Relaxed structures from a DFT study of SiH4 adsorbed on Si-terminated tetragonal WSi2(112) precovered with 9.6 CO per nm²

They can include metastable forms and reference structures, such as a clean host or a free molecule. Learned potentials proposed many of the starting structures, and made any amorphous part.

A slab (C12H4O12Si61W24), relaxed in rev-vdW-DF2 with the first 48 atoms held:
113
Lattice="12.8777 0 0 -3.2607 9.6582 0 0 0 27.5" pbc="T T F"
Si 3.079 3.092 6
Si 9.518 3.092 6
Si -0.154 6.311 6
Si 6.285 6.311 6
Si 3.051 9.531 6
Si 9.49 9.531 6
Si 5.51 2.3 6.67
Si 11.949 2.3 6.67
Si 2.276 5.519 6.67
Si 8.715 5.519 6.67
Si -0.957 8.739 6.67
Si 5.482 8.739 6.67
W 1.479 1.485 7.322
W 7.918 1.485 7.322
W 4.685 4.705 7.322
W 11.124 4.705 7.322
W 1.451 7.924 7.322
W 7.89 7.924 7.322
Si 3.887 0.671 7.973
Si 10.326 0.671 7.973
Si 0.654 3.89 7.973
Si 7.093 3.89 7.973
Si 3.86 7.109 7.973
Si 10.299 7.109 7.973
Si 3.085 3.098 8.643
Si 9.524 3.098 8.643
Si -0.148 6.317 8.643
Si 6.29 6.317 8.643
Si 3.057 9.537 8.643
Si 9.496 9.537 8.643
W 5.493 2.283 9.294
W 11.932 2.283 9.294
W 2.26 5.503 9.294
W 8.699 5.503 9.294
W -0.973 8.722 9.294
W 5.465 8.722 9.294
Si 1.462 1.468 9.946
Si 7.901 1.468 9.946
Si 4.668 4.688 9.946
Si 11.107 4.688 9.946
Si 1.435 7.907 9.946
Si 7.874 7.907 9.946
Si 3.893 0.676 10.616
Si 10.332 0.676 10.616
Si 0.66 3.896 10.616
Si 7.099 3.896 10.616
Si 3.866 7.115 10.616
Si 10.304 7.115 10.616
W 3.098 3.104 11.31
W 9.501 3.052 11.327
W -0.175 6.308 11.348
W 6.285 6.302 11.302
W 3.034 9.52 11.307
W 9.483 9.541 11.309
Si 8.779 5.43 11.832
Si 5.503 2.272 11.917
Si 11.955 2.289 11.942
Si 2.243 5.516 11.912
Si 5.395 8.744 11.934
Si -0.994 8.751 11.964
Si 7.786 8.088 12.34
Si 4.679 4.758 12.57
Si 7.907 1.484 12.72
Si 11.085 4.673 12.748
Si 1.439 7.929 12.706
Si 1.368 1.401 12.941
W 3.933 0.663 13.333
W 10.263 7.115 13.259
W 10.329 0.72 13.352
W 7.066 3.94 13.367
W 0.626 3.984 13.374
W 3.884 7.154 13.37
Si 3.028 3.045 13.831
Si 7.675 6.307 13.826
Si 6.338 0.008 13.903
Si 9.526 3.179 13.946
Si -0.188 6.357 13.932
Si 9.126 9.192 14.036
Si 2.578 5.298 14.545
Si 6.069 8.027 14.471
Si 5.373 2.522 14.579
Si -1.157 8.887 14.61
Si 12.061 2.272 14.711
C 0.807 0.569 14.794
Si 5.32 5.555 14.943
C 9.619 0.733 15.234
C 10.101 6.509 15.164
C 3.3 7.68 15.228
C 3.669 0.721 15.335
C 7.607 3.873 15.308
C 0.476 4.27 15.379
C -0.17 7.56 15.628
O 0.36 1.511 15.719
C 10.698 3.201 15.707
C 6.282 1.345 15.793
C 3.75 4.832 16.029
C 6.048 7.073 16.174
O 9.273 0.77 16.348
O 10.015 6.215 16.285
O 3.043 7.879 16.352
H 8.609 8.758 16.4
O 3.553 0.83 16.496
O 7.782 3.924 16.46
O 0.404 4.411 16.536
O 0.197 7.336 16.732
O 10.456 3.511 16.819
O 6.531 1.034 16.888
O 3.676 4.391 17.133
O 6.31 7.121 17.328
H -2.252 9.117 17.673
Si 9.144 9.021 17.795
H 11.812 0.637 18.28
H 8.763 7.869 18.652

A slab (C12H4O12Si61W24), relaxed in rev-vdW-DF2 with the first 48 atoms held:
113
Lattice="12.8777 0 0 -3.2607 9.6582 0 0 0 27.5" pbc="T T F"
Si 3.079 3.092 6
Si 9.518 3.092 6
Si -0.154 6.311 6
Si 6.285 6.311 6
Si 3.051 9.531 6
Si 9.49 9.531 6
Si 5.51 2.3 6.67
Si 11.949 2.3 6.67
Si 2.276 5.519 6.67
Si 8.715 5.519 6.67
Si -0.957 8.739 6.67
Si 5.482 8.739 6.67
W 1.479 1.485 7.322
W 7.918 1.485 7.322
W 4.685 4.705 7.322
W 11.124 4.705 7.322
W 1.451 7.924 7.322
W 7.89 7.924 7.322
Si 3.887 0.671 7.973
Si 10.326 0.671 7.973
Si 0.654 3.89 7.973
Si 7.093 3.89 7.973
Si 3.86 7.109 7.973
Si 10.299 7.109 7.973
Si 3.085 3.098 8.643
Si 9.524 3.098 8.643
Si -0.148 6.317 8.643
Si 6.29 6.317 8.643
Si 3.057 9.537 8.643
Si 9.496 9.537 8.643
W 5.493 2.283 9.294
W 11.932 2.283 9.294
W 2.26 5.503 9.294
W 8.699 5.503 9.294
W -0.973 8.722 9.294
W 5.465 8.722 9.294
Si 1.462 1.468 9.946
Si 7.901 1.468 9.946
Si 4.668 4.688 9.946
Si 11.107 4.688 9.946
Si 1.435 7.907 9.946
Si 7.874 7.907 9.946
Si 3.893 0.676 10.616
Si 10.332 0.676 10.616
Si 0.66 3.896 10.616
Si 7.099 3.896 10.616
Si 3.866 7.115 10.616
Si 10.304 7.115 10.616
W -0.164 6.331 11.228
W 3.084 3.07 11.34
W 9.501 3.087 11.267
W 6.273 6.308 11.338
W 3.065 9.536 11.334
W 9.498 9.495 11.354
Si 11.961 2.251 11.874
Si 2.253 5.464 11.923
Si 8.688 5.48 11.932
Si 5.451 8.767 11.858
Si 5.506 2.268 11.953
Si -1.001 8.705 11.954
Si 11.19 4.804 12.52
Si 1.466 7.954 12.522
Si 7.922 7.894 12.643
Si 1.492 1.469 12.681
Si 4.654 4.699 12.693
Si 7.987 1.53 12.753
W 0.656 3.88 13.176
W 10.356 0.64 13.274
W 3.93 0.712 13.318
W 7.068 3.898 13.326
W 3.868 7.13 13.321
W 10.289 7.112 13.419
Si 12.737 0.003 13.946
Si 6.262 6.16 13.895
Si 3.077 9.448 13.904
Si 2.905 3.136 13.958
Si 11.143 2.956 14.101
Si 1.552 6.095 14.234
Si 9.332 4.692 14.313
Si -0.258 8.011 14.355
Si 5.922 8.392 14.374
Si 5.535 2.325 14.612
C 9.846 1.192 15.131
C 9.291 7.43 15.107
C 3.595 0.696 15.308
C 7.25 3.82 15.34
C 0.266 4.826 15.328
C 3.724 6.896 15.313
Si -1.311 5.901 15.444
C 6.511 0.957 15.539
Si 0.083 2.956 15.499
C 4.248 3.453 15.475
C 0.44 0.984 15.658
O 1.439 5.523 15.827
O 8.713 7.543 16.123
O 9.556 1.495 16.224
C 10.073 4.874 16.151
C -0.551 7.479 16.325
C 6.003 8.335 16.283
O 3.512 0.77 16.469
O 7.256 3.838 16.506
O 4.09 4.006 16.52
O 3.693 6.841 16.474
O 0.766 0.379 16.633
O 6.878 0.624 16.626
H 1.404 2.99 16.974
O 9.814 4.489 17.255
O -0.314 7.888 17.409
O 6.138 8.308 17.413
Si 1.558 3.176 18.491
H 1.585 4.643 18.713
H 2.81 2.487 18.891
H 0.351 2.55 19.094

A slab (C12H4O12Si61W24), relaxed in rev-vdW-DF2 with the first 48 atoms held:
113
Lattice="12.8777 0 0 -3.2607 9.6582 0 0 0 27.5" pbc="T T F"
Si 3.079 3.092 6
Si 9.518 3.092 6
Si -0.154 6.311 6
Si 6.285 6.311 6
Si 3.051 9.531 6
Si 9.49 9.531 6
Si 5.51 2.3 6.67
Si 11.949 2.3 6.67
Si 2.276 5.519 6.67
Si 8.715 5.519 6.67
Si -0.957 8.739 6.67
Si 5.482 8.739 6.67
W 1.479 1.485 7.322
W 7.918 1.485 7.322
W 4.685 4.705 7.322
W 11.124 4.705 7.322
W 1.451 7.924 7.322
W 7.89 7.924 7.322
Si 3.887 0.671 7.973
Si 10.326 0.671 7.973
Si 0.654 3.89 7.973
Si 7.093 3.89 7.973
Si 3.86 7.109 7.973
Si 10.299 7.109 7.973
Si 3.085 3.098 8.643
Si 9.524 3.098 8.643
Si -0.148 6.317 8.643
Si 6.29 6.317 8.643
Si 3.057 9.537 8.643
Si 9.496 9.537 8.643
W 5.493 2.283 9.294
W 11.932 2.283 9.294
W 2.26 5.503 9.294
W 8.699 5.503 9.294
W -0.973 8.722 9.294
W 5.465 8.722 9.294
Si 1.462 1.468 9.946
Si 7.901 1.468 9.946
Si 4.668 4.688 9.946
Si 11.107 4.688 9.946
Si 1.435 7.907 9.946
Si 7.874 7.907 9.946
Si 3.893 0.676 10.616
Si 10.332 0.676 10.616
Si 0.66 3.896 10.616
Si 7.099 3.896 10.616
Si 3.866 7.115 10.616
Si 10.304 7.115 10.616
W 9.514 3.047 11.33
W 3.101 3.101 11.302
W -0.178 6.305 11.338
W 6.277 6.306 11.313
W 3.019 9.538 11.308
W 9.489 9.525 11.31
Si 5.514 2.305 11.93
Si 11.965 2.263 11.942
Si 8.701 5.43 11.943
Si 2.253 5.521 11.876
Si 5.401 8.807 11.861
Si -0.981 8.752 11.963
Si 8.013 7.843 12.363
Si 7.916 1.437 12.712
Si 11.098 4.661 12.714
Si 4.738 4.778 12.732
Si 1.434 7.939 12.695
Si 1.396 1.375 12.93
W 3.831 7.181 13.232
W 10.367 0.642 13.301
W 7.147 3.865 13.332
W 10.316 7.079 13.304
W 3.956 0.729 13.351
W 0.662 3.972 13.368
Si 3.05 3.053 13.794
Si 6.202 7.546 13.826
Si 9.664 3.053 13.926
Si -0.138 6.325 13.897
Si 3.05 9.52 13.928
Si 9.158 9.152 14.055
Si 2.722 5.306 14.475
Si 7.921 6.015 14.525
Si -1.083 8.857 14.62
Si -0.699 2.22 14.681
Si 5.536 2.437 14.72
C 0.855 0.511 14.817
C 7.953 3.377 15.141
C 9.708 0.42 15.19
C 10.408 6.475 15.217
C 3.915 7.571 15.209
Si 5.557 4.716 15.313
C 3.701 0.814 15.36
C 0.562 4.255 15.371
C 0.146 7.577 15.467
C 6.405 0.998 15.675
O 0.438 1.474 15.736
C 10.83 3.09 15.705
C 3.684 4.913 16.119
O 9.403 0.314 16.303
O 8.027 3.235 16.318
C 7.043 5.786 16.311
O 10.512 6.179 16.343
O 0.893 7.498 16.393
O 4.038 7.721 16.358
O 3.563 0.907 16.517
O 0.507 4.419 16.524
H 8.716 8.631 16.484
O 6.636 0.68 16.787
O 10.538 3.324 16.821
O 3.448 4.694 17.262
O 7.083 6.193 17.418
H -2.119 9.085 17.686
Si 9.279 8.987 17.846
H 11.952 0.627 18.266
H 8.927 7.894 18.787

A slab (C12H4O12Si61W24), relaxed in rev-vdW-DF2 with the first 48 atoms held:
113
Lattice="12.8777 0 0 -3.2607 9.6582 0 0 0 27.5" pbc="T T F"
Si 3.079 3.092 6
Si 9.518 3.092 6
Si -0.154 6.311 6
Si 6.285 6.311 6
Si 3.051 9.531 6
Si 9.49 9.531 6
Si 5.51 2.3 6.67
Si 11.949 2.3 6.67
Si 2.276 5.519 6.67
Si 8.715 5.519 6.67
Si -0.957 8.739 6.67
Si 5.482 8.739 6.67
W 1.479 1.485 7.322
W 7.918 1.485 7.322
W 4.685 4.705 7.322
W 11.124 4.705 7.322
W 1.451 7.924 7.322
W 7.89 7.924 7.322
Si 3.887 0.671 7.973
Si 10.326 0.671 7.973
Si 0.654 3.89 7.973
Si 7.093 3.89 7.973
Si 3.86 7.109 7.973
Si 10.299 7.109 7.973
Si 3.085 3.098 8.643
Si 9.524 3.098 8.643
Si -0.148 6.317 8.643
Si 6.29 6.317 8.643
Si 3.057 9.537 8.643
Si 9.496 9.537 8.643
W 5.493 2.283 9.294
W 11.932 2.283 9.294
W 2.26 5.503 9.294
W 8.699 5.503 9.294
W -0.973 8.722 9.294
W 5.465 8.722 9.294
Si 1.462 1.468 9.946
Si 7.901 1.468 9.946
Si 4.668 4.688 9.946
Si 11.107 4.688 9.946
Si 1.435 7.907 9.946
Si 7.874 7.907 9.946
Si 3.893 0.676 10.616
Si 10.332 0.676 10.616
Si 0.66 3.896 10.616
Si 7.099 3.896 10.616
Si 3.866 7.115 10.616
Si 10.304 7.115 10.616
W 3.077 3.087 11.333
W 9.495 3.057 11.311
W -0.172 6.301 11.349
W 6.295 6.301 11.311
W 3.027 9.512 11.302
W 9.497 9.556 11.279
Si 8.782 5.428 11.83
Si 5.495 2.271 11.891
Si 11.911 2.297 11.941
Si 2.247 5.521 11.927
Si -0.998 8.717 11.93
Si 5.422 8.732 11.922
Si 7.872 8.097 12.418
Si 1.435 1.496 12.642
Si 4.697 4.755 12.594
Si 7.916 1.472 12.713
Si 11.076 4.694 12.748
Si 1.448 7.946 12.733
W 10.318 0.674 13.328
W 10.225 7.126 13.286
W 3.833 0.705 13.393
W 7.08 3.906 13.408
W 0.625 3.961 13.395
W 3.907 7.158 13.372
Si 7.711 6.282 13.845
Si 6.32 0.029 13.861
Si 3.045 3.117 13.865
Si 9.629 3.174 13.945
Si -0.138 6.409 13.934
Si 9.307 9.375 14.298
Si 6.127 8.005 14.447
Si -1.212 8.877 14.509
Si -0.695 2.096 14.563
Si 5.455 2.396 14.556
Si 2.523 5.38 14.589
Si 5.331 5.537 14.94
C 9.387 0.71 15.097
C 10.122 6.348 15.125
C 3.394 7.771 15.229
C 3.403 0.909 15.35
C 7.685 3.841 15.327
C 0.39 4.316 15.377
C -0.259 7.678 15.691
C 10.847 2.883 15.763
C 3.763 4.823 16.013
O 8.859 0.757 16.144
C 6.02 1.607 16.154
O 10.096 5.95 16.22
C 6.103 7.044 16.159
C 8.956 9.009 16.154
O 3.151 7.986 16.355
O 3.187 1.068 16.493
O 7.89 3.887 16.475
O 0.269 4.481 16.527
O 0.126 7.478 16.784
O 10.555 3.022 16.89
O 3.699 4.329 17.099
H 0.453 1.747 17.153
O 6.094 1.279 17.255
O 6.397 7.074 17.308
O 8.747 8.8 17.259
Si 0.817 1.835 18.609
H 1.827 2.909 18.784
H 1.37 0.513 19.015
H -0.423 2.127 19.378

A slab (C12H4O12Si61W24), relaxed in rev-vdW-DF2 with the first 48 atoms held:
113
Lattice="12.8777 0 0 -3.2607 9.6582 0 0 0 27.5" pbc="T T F"
Si 3.079 3.092 6
Si 9.518 3.092 6
Si -0.154 6.311 6
Si 6.284 6.311 6
Si 3.051 9.531 6
Si 9.49 9.531 6
Si 5.51 2.3 6.67
Si 11.949 2.3 6.67
Si 2.276 5.52 6.67
Si 8.715 5.52 6.67
Si -0.957 8.739 6.67
Si 5.482 8.739 6.67
W 1.479 1.485 7.322
W 7.918 1.485 7.322
W 4.685 4.705 7.322
W 11.124 4.705 7.322
W 1.451 7.924 7.322
W 7.89 7.924 7.322
Si 3.887 0.671 7.973
Si 10.326 0.671 7.973
Si 0.654 3.89 7.973
Si 7.093 3.89 7.973
Si 3.86 7.109 7.973
Si 10.298 7.109 7.973
Si 3.085 3.098 8.643
Si 9.524 3.098 8.643
Si -0.148 6.317 8.643
Si 6.29 6.317 8.643
Si 3.057 9.537 8.643
Si 9.496 9.537 8.643
W 5.493 2.283 9.294
W 11.932 2.283 9.294
W 2.26 5.503 9.294
W 8.699 5.503 9.294
W -0.973 8.722 9.294
W 5.465 8.722 9.294
Si 1.462 1.468 9.946
Si 7.901 1.468 9.946
Si 4.668 4.688 9.946
Si 11.107 4.688 9.946
Si 1.435 7.907 9.946
Si 7.874 7.907 9.946
Si 3.893 0.676 10.616
Si 10.332 0.676 10.616
Si 0.66 3.896 10.616
Si 7.099 3.896 10.616
Si 3.866 7.115 10.616
Si 10.304 7.115 10.616
W 9.496 9.544 11.249
W 3.069 3.092 11.334
W 9.498 3.06 11.331
W 6.304 6.304 11.307
W 3.028 9.521 11.304
W -0.168 6.297 11.36
Si 8.785 5.435 11.826
Si 5.49 2.272 11.915
Si 2.251 5.514 11.93
Si -1.008 8.704 11.931
Si 5.429 8.749 11.917
Si 11.93 2.283 11.951
Si 7.902 8.097 12.423
Si 4.687 4.779 12.59
Si 1.4 1.47 12.711
Si 7.904 1.451 12.731
Si 1.437 7.951 12.718
Si 11.107 4.73 12.754
W 3.844 0.691 13.346
W 10.356 0.704 13.315
W 10.2 7.109 13.274
W 3.916 7.182 13.324
W 0.638 3.911 13.376
W 7.057 3.894 13.375
Si 7.674 6.261 13.822
Si 6.279 0.036 13.899
Si 3.041 3.178 13.864
Si 9.534 3.175 13.88
Si -0.112 6.37 13.99
Si 6.126 8.024 14.418
Si 9.254 9.308 14.398
Si -1.255 8.921 14.45
Si 5.328 2.516 14.569
Si 2.333 5.605 14.564
Si 12.091 2.113 14.655
Si 5.24 5.566 14.944
C 9.532 0.766 15.149
C 9.971 6.559 15.193
C 3.462 7.828 15.192
C 3.393 0.938 15.299
C 7.604 3.827 15.315
C 0.577 3.94 15.407
C 10.785 3.22 15.595
C -0.343 7.747 15.691
C 6.091 1.412 15.917
C 3.6 4.911 15.963
C 12.58 0.673 16.068
C 6.135 7.062 16.129
O 9.106 0.842 16.233
O 9.854 6.317 16.324
O 3.267 7.994 16.339
O 3.154 1.122 16.432
O 7.804 3.857 16.462
O 0.592 4.002 16.57
O 10.557 3.618 16.677
O 0.002 7.545 16.796
O 6.215 1.053 17.013
O 3.492 4.429 17.047
O -0.04 0.708 17.223
O 6.524 7.088 17.246
H 2.014 2.425 18.978
H 2.379 0.025 19.168
Si 2.008 1.264 19.91
H 0.651 1.102 20.501
H 2.998 1.498 20.998

A slab (C12O12Si60W24), relaxed in rev-vdW-DF2 with the first 48 atoms held:
108
Lattice="12.8777 0 0 -3.2607 9.6582 0 0 0 27.5" pbc="T T F"
Si 3.079 3.092 6
Si 9.518 3.092 6
Si -0.154 6.311 6
Si 6.285 6.311 6
Si 3.051 9.531 6
Si 9.49 9.531 6
Si 5.51 2.3 6.67
Si 11.949 2.3 6.67
Si 2.276 5.519 6.67
Si 8.715 5.519 6.67
Si -0.957 8.739 6.67
Si 5.482 8.739 6.67
W 1.479 1.485 7.322
W 7.918 1.485 7.322
W 4.685 4.705 7.322
W 11.124 4.705 7.322
W 1.451 7.924 7.322
W 7.89 7.924 7.322
Si 3.887 0.671 7.973
Si 10.326 0.671 7.973
Si 0.654 3.89 7.973
Si 7.093 3.89 7.973
Si 3.86 7.109 7.973
Si 10.299 7.109 7.973
Si 3.085 3.098 8.643
Si 9.524 3.098 8.643
Si -0.148 6.317 8.643
Si 6.29 6.317 8.643
Si 3.057 9.537 8.643
Si 9.496 9.537 8.643
W 5.493 2.283 9.294
W 11.932 2.283 9.294
W 2.26 5.503 9.294
W 8.699 5.503 9.294
W -0.973 8.722 9.294
W 5.465 8.722 9.294
Si 1.462 1.468 9.946
Si 7.901 1.468 9.946
Si 4.668 4.688 9.946
Si 11.107 4.688 9.946
Si 1.435 7.907 9.946
Si 7.874 7.907 9.946
Si 3.893 0.676 10.616
Si 10.332 0.676 10.616
Si 0.66 3.896 10.616
Si 7.099 3.896 10.616
Si 3.866 7.115 10.616
Si 10.304 7.115 10.616
W 3.082 3.084 11.333
W 9.508 3.051 11.326
W -0.172 6.291 11.341
W 6.277 6.308 11.322
W 3.012 9.541 11.321
W 9.488 9.531 11.293
Si 5.513 2.301 11.946
Si 11.931 2.268 11.938
Si 8.706 5.439 11.937
Si 2.256 5.523 11.885
Si 5.405 8.806 11.869
Si -0.982 8.727 11.974
Si 8.009 7.876 12.399
Si 7.934 1.444 12.713
Si 1.46 1.454 12.682
Si 11.094 4.663 12.719
Si 1.429 7.943 12.692
Si 4.746 4.773 12.751
W 3.827 7.181 13.233
W 10.387 0.63 13.291
W 7.151 3.874 13.326
W 10.32 7.097 13.292
W 3.914 0.732 13.383
W 0.677 3.938 13.373
Si 3.046 3.039 13.841
Si 6.193 7.522 13.84
Si 9.711 3.026 13.927
Si -0.141 6.323 13.881
Si 3.032 9.518 13.922
Si 9.256 9.236 14.047
Si 2.778 5.286 14.494
Si 7.953 6.03 14.49
Si -0.568 2.143 14.691
Si 5.552 2.465 14.733
Si -1.145 8.889 14.685
C 8.036 3.397 15.115
C 9.813 0.327 15.203
C 10.4 6.475 15.209
C 3.886 7.587 15.208
C 0.692 0.223 15.365
C 3.708 0.821 15.395
C 0.575 4.3 15.364
Si 5.629 4.736 15.36
C 0.148 7.616 15.446
C 6.46 1.02 15.633
C 10.914 3.03 15.685
O 0.462 1.451 15.913
C 3.738 4.926 16.147
O 9.573 0.185 16.327
O 8.096 3.277 16.299
C 7.144 5.829 16.306
O 10.509 6.166 16.328
O 0.876 7.5 16.381
O 3.997 7.738 16.358
O 0.52 4.471 16.516
O 3.61 0.904 16.556
O 6.779 0.723 16.73
O 10.606 3.233 16.8
O 3.501 4.723 17.292
O 7.234 6.267 17.398
